Compound & Symmetry & Method & Result \\
\hline
GaInSe$_{3}$ & C2/m & DFT-PBEsol & m$_{e}$* 0.28 m_e \\
YSm & P4/mmm & DFT-PBEsol & atomic volume 31.9 A^3/atom \\
ordered In$_{0.5}$Ga$_{0.5}$S & P$\bar{6}$m2 & r2SCAN+D3(BJ) & calculated minimum direct band gap 1.557 eV \\
Cd3HgZnS5 & Cm & DFT-PBEsol & shear sound speed (polycrystalline) 1.912 km s⁻¹; Debye temperature from elastic constants 223.3 K \\